Simulation summary

HfLi4Sc5 [P4/mmm]; DFT (r2SCAN); C33 35.53 GPa; C44 26.96 GPa; Poisson's ratio νH in the Hill approximation 0.319; aggregate compressional wave velocity VP 4.208 km/s; transverse wave speed cT in a polycrystalline solid 2.168 km/s; ΘD (elastic) 258.9 K
BCd2FO3 [R-3c]; hybrid DFT (HSE06); C33 69.09 GPa; C44 2.57 GPa; Poisson's ratio νH in the Hill approximation 0.430
BaIn2O6Sn [R-3], at the lattice parameters of SrIn2SnO6; DFT (r2SCAN); C33 157.9 GPa; C44 35.13 GPa; Poisson's ratio νH in the Hill approximation 0.325; aggregate compressional wave velocity VP 5.627 km/s; transverse wave speed cT in a polycrystalline solid 2.865 km/s; ΘD (elastic) 382.0 K
Cu3FS3Te [R3m]; DFT-PBEsol; C33 113.3 GPa; C44 10.30 GPa; Poisson's ratio νH in the Hill approximation 0.385; aggregate compressional wave velocity VP 4.371 km/s; transverse wave speed cT in a polycrystalline solid 1.892 km/s; ΘD (elastic) 242.7 K
AgBa2LiP2 [P-6m2]; AM05; C33 72.85 GPa; C44 31.62 GPa; Poisson's ratio νH in the Hill approximation 0.222; aggregate compressional wave velocity VP 4.322 km/s; transverse wave speed cT in a polycrystalline solid 2.584 km/s; ΘD (elastic) 291.1 K
MgY2Se4 [I-4]; hybrid DFT (HSE06); C33 31.96 GPa; C44 8.69 GPa; Poisson's ratio νH in the Hill approximation 0.394
TaCr3Al2C2 [P3m1]; hybrid DFT (HSE06); C33 356.1 GPa; C44 170.2 GPa; Poisson's ratio νH in the Hill approximation 0.212; aggregate compressional wave velocity VP 7.423 km/s; transverse wave speed cT in a polycrystalline solid 4.489 km/s; ΘD (elastic) 652.5 K
Au3Zr5 [P4/mmm]; DFT (r2SCAN); C33 155.1 GPa; C44 55.93 GPa; Poisson's ratio νH in the Hill approximation 0.366; aggregate compressional wave velocity VP 4.167 km/s; transverse wave speed cT in a polycrystalline solid 1.917 km/s; ΘD (elastic) 234.0 K
Rb2Pb2PAs [P3m1]; DFT-PBEsol; C33 32.86 GPa; C44 13.53 GPa; Poisson's ratio νH in the Hill approximation 0.257; aggregate compressional wave velocity VP 2.705 km/s; transverse wave speed cT in a polycrystalline solid 1.547 km/s; ΘD (elastic) 158.7 K
F3K3O3Te [R3]; DFT-PBEsol; C33 36.81 GPa; C44 19.83 GPa; Poisson's ratio νH in the Hill approximation 0.292; aggregate compressional wave velocity VP 4.093 km/s; transverse wave speed cT in a polycrystalline solid 2.220 km/s; ΘD (elastic) 285.5 K
SrCa3Au4 [P3m1]; DFT-PBEsol; C33 17.94 GPa; C44 10.26 GPa; Poisson's ratio νH in the Hill approximation 0.367; aggregate compressional wave velocity VP 2.377 km/s; transverse wave speed cT in a polycrystalline solid 1.089 km/s; ΘD (elastic) 119.0 K
Bi2O3 [P-421c]; DFT-PBEsol; C33 85.64 GPa; C44 31.64 GPa; Poisson's ratio νH in the Hill approximation 0.120; aggregate compressional wave velocity VP 2.720 km/s; transverse wave speed cT in a polycrystalline solid 1.788 km/s; ΘD (elastic) 227.8 K [expt.: Bi2O3 (α, P21/c): Debye temperature = 316 K]